compound & space group & system & method & result \\
\hline
wolframite InTaO$_4$ & - & - & HSE06 & theoretical minimum direct band gap 5.50 eV; theoretical electronic band gap E$_g$ with SOC included 5.32 eV \\
Cs$_2$Mg$_2$PtTiSb$_2$O$_{12}$ & P2$_1$/m, #11 & no spin & r2SCAN & cell volume per atom 17.3 Å³/atom \\
NaHfS$_2$ & P6$_3$/mmc, #194 & (0001) slab & r2SCAN & WF 2.34 eV \\
Cd$_7$Zn$_2$(OH)Se$_2$S$_6$Cl & P2$_1$/m, #11 & (001) slab & HSE06, as a correction to r²SCAN+rVV10 & HSE06 E$_{vac}$ − E$_{VBM}$ at the most stable surface 7.42 eV; EA (HSE06) 5.16 eV \\
LiSr$_2$AlAs$_2$Se & P2/m, #10 & - & r2SCAN & formation enthalpy -1.43 eV per atom \\
Mn$_2$RhAg & P4/mmm, #123 & - & r2SCAN & bulk modulus B$_0$ 121 GPa \\
Li$_2$MnTiO$_4$ & P4$_1$22, #91 & - & r²SCAN+U & ρ$_{calc}$ 3.91 g/cm3 \\
Te$_2$Se & P6$_3$mc, #186 & - & HSE06 & theoretical bandgap energy 0.59 eV \\